At the r²SCAN level, PtRh₅Co₄ (P3̄m1) (remark: the magnetic order is undecided) shows a largest atomic magnetic moment of 2.09 Bohr magnetons, a magnetisation μ0M of 0.76 T, an absolute spin polarisation at the Fermi level of 22 % and an energy gain of the FM state over the most stable alternative spin configuration of 3 meV per magnetic atom.
At the r²SCAN level, W₂ZnO₅ (P3m1) (remark: the magnetic order is undecided) shows a largest atomic magnetic moment of 0.79 Bohr magnetons, a magnetisation μ0M of 0.03 T, an absolute spin polarisation at the Fermi level of 100 % and an energy gain of the FM state over the most stable alternative spin configuration of 0.0 meV per magnetic atom.
At the r²SCAN level, Ga₂InHf (Pmm2) (NM calculation) shows a formation energy from the elements of -0.4 eV/atom.
At the r²SCAN level, Al₂SrBa₂N₄ (P2/c) shows a formation energy from the elements of -1.1 eV/atom.
At the r²SCAN level, LiTa6O6 (P4/mmm) shows a bulk modulus of 267 GPa.
According to r2SCAN+rVV10, ZrSiSe₄ (P6₃/mmc) has a formation energy from the elements of -0.8 eV/atom.
At the r2SCAN+U level, RuCoO₃ (R3c) shows a largest atomic magnetic moment of 2.49 Bohr magnetons, a magnetisation μ0M of 0.23 T and an energy gain of the FM state over the most stable alternative spin configuration of -35 meV per magnetic atom.
At the r²SCAN level, CuPd₅Ni₄ (P4/m) shows a D_calc of 10.62 g/cm³, a decomposition energy ΔEd (compound minus competing phases) of 51 meV/atom, a cohesive energy per atom of 4.29 eV/atom and a N(EF) of 1.08 per eV per atom.
At the r²SCAN level, VO₂F (P1) shows a V/N of 12 Å^3/atom.
At the r²SCAN level, Ba₂NaB₁₇C (Cm) shows a net magnetization of 0.0 μ_B/atom.
At the r²SCAN level, the (100) surface of Ni₂Co₃Fe₅ (P2/m) shows a surface energy of 2.6 J m⁻².
According to r2SCAN+U, Fe4Mo2O9 (P-1) has a formation energy from the elements of -1.8 eV/atom.